DFT results

| Formula | Space group | System | Functional | Result |
|---|---|---|---|---|
| Sc₂FeCuCo₄C₂ | I4/mmm | at 8 GPa | vdW-DF3-opt1 | density of states within about 0.2 eV of the Fermi energy 0.559 states/eV per atom |
| SrCaAu2Zn | Imm2 | - | r²SCAN+SOC | density of states within about 0.2 eV of the Fermi energy 0.421 states/eV per atom |
| TiHfN₂ | R3̄m | - | WC | density of states within about 0.2 eV of the Fermi energy 0.400 states/eV per atom; ⟨v_F⟩ 6.403 10⁵ m/s |
| LiMn₃S₄F₂ | P3̄m1 | +2% uniaxial strain along [11-20], other dimensions held | DFT (r2SCAN) | density of states within about 0.2 eV of the Fermi energy 0.259 states/eV per atom; spin polarization near the Fermi level 97.81 %; maximum spin magnetic moment on a single atom 4.159 μ_B |
| CuAuSn | F4̄3m | on the lattice of CuInSn | DFT (LDA) | density of states within about 0.2 eV of the Fermi energy 0.369 states/eV per atom; ⟨v_F⟩ 11.26 10⁵ m/s |
| V₄GaGeC₂ | P6̄m2 | - | hybrid DFT (HSE06) | density of states within about 0.2 eV of the Fermi energy 0.303 states/eV per atom; G_H 124.4 GPa; aggregate Young's modulus Y (VRH) 311.3 GPa; elastic tensor component C11 339.5 GPa; elastic tensor component C12 109.5 GPa; elastic tensor component C13 163.9 GPa |
| HfAg₅ | P4/mmm | +1% biaxial strain in the (001) plane | hybrid DFT (HSE06) | density of states within about 0.2 eV of the Fermi energy 0.474 states/eV per atom; average in-plane stress (tensile positive) 0.874 GPa |
| LaPtN | P4₂/mmc | - | rSCAN | density of states within about 0.2 eV of the Fermi energy 0.425 states/eV per atom |
| V₆N | P3̄1m | - | hybrid DFT (HSE06) | density of states within about 0.2 eV of the Fermi energy 0.927 states/eV per atom |
| Ta₂Al₃Si | Fmmm | - | DFT (LDA) | density of states within about 0.2 eV of the Fermi energy 0.329 states/eV per atom |
| NiAuTe | P4/nmm | - | DFT (r2SCAN) | density of states within about 0.2 eV of the Fermi energy 0.480 states/eV per atom; direction-averaged Drude plasma frequency 4.755 eV; unscreened plasma energy in the basal plane 4.793 eV; Drude plasma frequency for light polarized along c 4.676 eV; ⟨ρλ⟩ (orientational average) 13.35 10⁻¹⁶ Ω m²; basal-plane ρλ 13.04 10⁻¹⁶ Ω m² |
| AuInGe | F-43m | - | optB88-vdW | density of states within about 0.2 eV of the Fermi energy 0.409 states/eV per atom; ⟨v_F⟩ 8.722 10⁵ m/s |